Mo₂AcCsO₈ [P-3m1, no. 164] by r²SCAN + SOC → hole-band spin splitting 0.00 meV, valence-band spin-splitting coefficient α 0.00 eV Å, conduction band spin-splitting energy 0.00 meV, spin-splitting coefficient α for conduction electrons 0.00 eV Å
InS₂H [Pmn2₁, no. 31] by r²SCAN + SOC → hole-band spin splitting 20 meV, conduction band spin-splitting energy 0.00 meV